First-principles data

Compound  Symmetry  Theory  Remark  Result
ordered In0.8Al0.2As0.2Sb0.8  R3m  PET-OMat-S (machine-learned potential)  -  G_VRH 19.29 GPa; modulus of elasticity (Hill average) 49.83 GPa; single-crystal elastic constant C11 70.60 GPa; single-crystal elastic constant C12 27.84 GPa; single-crystal elastic constant C13 21.60 GPa; single-crystal elastic constant C33 75.91 GPa
CaMgTe2  R-3m  MACE-MPA-0 (machine-learned potential)  -  G_VRH 24.78 GPa; modulus of elasticity (Hill average) 61.93 GPa; single-crystal elastic constant C11 73.53 GPa; single-crystal elastic constant C12 26.20 GPa; single-crystal elastic constant C13 24.23 GPa; single-crystal elastic constant C33 74.68 GPa
Ga2AlAsS3  Cm  PET-OMAD-S (machine-learned potential)  -  G_VRH 22.68 GPa; modulus of elasticity (Hill average) 56.47 GPa; highest Γ-point phonon frequency of the simulation cell 493.1 1/cm; Hill-averaged Poisson ratio 0.245; polycrystalline longitudinal sound velocity 4.315 km s⁻¹; S-wave velocity of the polycrystalline material 2.509 km s⁻¹
TiNbC  Cm  SevenNet-0 (machine-learned potential)  doubtful: the cell is unstable against strain in DFT  G_VRH 64.71 GPa; modulus of elasticity (Hill average) 172.2 GPa; Hill-averaged Poisson ratio 0.331; polycrystalline longitudinal sound velocity 6.468 km s⁻¹; S-wave velocity of the polycrystalline material 3.252 km s⁻¹; Debye temperature (elastic) 452.4 K
Mg2Zn4S5Se  P3m1  MACE-MPA-0 (machine-learned potential)  -  G_VRH 25.62 GPa; modulus of elasticity (Hill average) 67.50 GPa; single-crystal elastic constant C11 98.82 GPa; single-crystal elastic constant C12 48.14 GPa; single-crystal elastic constant C13 37.16 GPa; single-crystal elastic constant C33 112.5 GPa
RuCu3  Pm-3m  PBEsol  -  G_VRH 53.91 GPa; modulus of elasticity (Hill average) 148.6 GPa; single-crystal elastic constant C11 228.4 GPa; single-crystal elastic constant C12 190.1 GPa; single-crystal elastic constant C44 104.4 GPa; free-carrier plasma energy averaged over all directions 4.392 eV
ordered CuSn0.5Si0.5As2  I-42m  PET-OMAD-S (machine-learned potential)  -  G_VRH 19.77 GPa; modulus of elasticity (Hill average) 54.42 GPa; single-crystal elastic constant C11 86.11 GPa; single-crystal elastic constant C12 61.91 GPa; single-crystal elastic constant C13 66.80 GPa; single-crystal elastic constant C33 98.04 GPa
TiCuAl  Imma  EAM (force field)  -  G_VRH 29.94 GPa; modulus of elasticity (Hill average) 80.96 GPa; Hill-averaged Poisson ratio 0.352; polycrystalline longitudinal sound velocity 5.098 km s⁻¹; S-wave velocity of the polycrystalline material 2.438 km s⁻¹; Debye temperature (elastic) 329.5 K
BaMgZrSe4  P4/nbm  PET-OMAD-S+D3(BJ) (machine-learned potential)  -  G_VRH 10.53 GPa; modulus of elasticity (Hill average) 28.12 GPa; single-crystal elastic constant C11 56.69 GPa; single-crystal elastic constant C12 8.19 GPa; single-crystal elastic constant C13 13.63 GPa; single-crystal elastic constant C33 76.15 GPa
ScPtSn  P63mc  PET-MAD-S 1.6 (machine-learned potential)  -  G_VRH 36.96 GPa; modulus of elasticity (Hill average) 98.39 GPa; single-crystal elastic constant C11 187.8 GPa; single-crystal elastic constant C12 119.5 GPa; single-crystal elastic constant C13 69.03 GPa; single-crystal elastic constant C33 88.88 GPa
Ga2AsBi  I-42d  PET-OMAD-S (machine-learned potential)  -  G_VRH 27.14 GPa; modulus of elasticity (Hill average) 68.84 GPa; single-crystal elastic constant C11 74.53 GPa; single-crystal elastic constant C12 37.20 GPa; single-crystal elastic constant C13 37.66 GPa; single-crystal elastic constant C33 71.66 GPa
ordered Sn0.25Si0.75O2  P2/m  r²SCAN  -  G_VRH 174.6 GPa; modulus of elasticity (Hill average) 434.5 GPa; Hill-averaged Poisson ratio 0.244; polycrystalline longitudinal sound velocity 9.957 km s⁻¹; S-wave velocity of the polycrystalline material 5.795 km s⁻¹